LaNiSiN [P4/nmm, #129] by SevenNet-l3i5 (machine-learned potential) => bulk modulus B 137 GPa
Li₂CrOF₅ [Cm, #8] by r²SCAN => volume per atom 11.1 A^3/atom
Zr₈FeNi₃ [P422, #89] by MACE-MPA-0 (machine-learned potential) => volume per atom 18.7 A^3/atom
CaCuAs [P6₃/mmc, #194] by DFT-LDA (remark: doubtful: the average over energy may be far from the value at the Fermi level itself, and can even change the other way) => DOS within ~0.2 eV of EF 0.176 states/eV per atom